Calculated properties

According to PBEsol on HSE06 geometries, a F atom occupying a C lattice site neighboring a vanadium atom occupying a Si lattice site in 4H-CSi (4H polytype, charge 0, spin 1, on the hexagonal site of Si and the quasi-cubic site of C, about Cs symmetry, nucleus: V with 1 F at 1.95 Å and 3 C at 1.99 to 2.01 Å, part of the defect and with the most spin) (remark: transition-metal guests' couplings missed their lab check; the orbital term is left out, and may be large) has an isotropic ⁵¹V hyperfine coupling a of -44.4 MHz and an axial ⁵¹V hyperfine coupling b (A∥ = a + 2b) of -35.5 MHz.